Calculated properties

| crystal | space group | method | remark | mixing energy relative to BaSrO₄ and BaCaO₄ in the Cmmm structure [meV atom⁻¹] |
|---|---|---|---|---|
| CaSrBa₂O₈ | Immm | WC | doubtful: the cell and its end members may not have kept one structure | -4.981 |